DFT results

Si2CGe (No. 8) (uniaxial strain ε = -1.2% along [100]) was studied in GGA-PBEsol, where its a-axis length equals 18.23 Å, its lattice parameter b equals 3.444 Å, its lattice constant c equals 6.019 Å, its density equals 3.917 g/cc, its mean NN distance equals 2.013 Å and its minimum first-shell distance around Ge equals 2.264 Å.
Sn2SSe (No. 166) was studied in GGA-PBEsol, where its bulk modulus K equals 58 GPa.
Within HSE06@PBE, α-MoO3 (Pnma) (+1% uniaxial strain along [100]) is found to have a calculated band gap of 3.3 eV. When unstrained MoO3 (Pnma) is measured, the optical gap is 3.05 eV (approximate).
PtAuSi2 (No. 11) was studied in SCAN, where its calculated band gap equals 0.0 eV.
PdAl2 (No. 225) was studied in PW91, where its atomic volume equals 18 Å³/atom.
PdCo (No. 166) (-1.5% biaxial strain parallel to (0001)) was studied in GGA-PBEsol (remark: not the ground state), where its lattice strain perpendicular to the (0001) planes equals 1.120 %.
ScInN2 (No. 166) was studied in r²SCAN (remark: without LO-TO splitting), where its top zone-centre optical mode equals 600 cm⁻¹.
Within DFT-LDA, NbOCl3 (niobium oxytrichloride) (No. 136) is found to have a CBM effective mass of 0.98 mₑ.
Ga7P2As5 (R3m) was studied in GFN1-xTB (tight binding), where its single-crystal elastic constant C44 equals 28.80 GPa, its ν (Hill average) equals 0.270, its empirically predicted hardness H_V equals 4.881 GPa, its longitudinal wave velocity of the polycrystalline aggregate equals 4.694 km s⁻¹, its shear sound speed (polycrystalline) equals 2.634 km s⁻¹ and its elastic Debye temperature θ_D equals 304.5 K.
Within DFT-LDA, YGa3N4 (No. 221) (remark: doubtful) is found to have a heat of formation of -0.5 eV per atom.
Within GGA-PBE, a sheet of WMoTe4 is found to have an ionization energy of 4.8 eV.
Within PBE+D3(BJ), Ti2N2ClBr (No. 25) (-0.75% biaxial strain parallel to (001)) is found to have a lowest zone-center optical phonon frequency (negative if imaginary) of 78.19 cm⁻¹.
Within GGA-PBEsol, La4CuAlO8 (No. 12) (+2.4% biaxial strain parallel to (010)) is found to have an elastic strain energy of 9.996 meV/atom and an average in-plane stress (σ_xx + σ_yy)/2 (tensile > 0) of 5.117 GPa.
Within GGA-PBE, Ag2ClBr (No. 156) is found to have an atomic volume of 30 Å³/atom.
Within HSE06@PBE, Na2Zn2SiSe (No. 99) is found to have a calculated band gap of 0.9 eV.
Within GGA-PBEsol, Fe3Co10Pt (No. 156) (-1% biaxial strain parallel to (0001)) is found to have an a-axis length of 2.484 Å, a lattice constant c of 28.50 Å, a density of 10.38 g/cc, a mean NN distance of 2.444 Å, a minimum first-shell distance around Co of 2.410 Å and a longest center-to-vertex distance in the Co coordination polyhedron of 2.670 Å.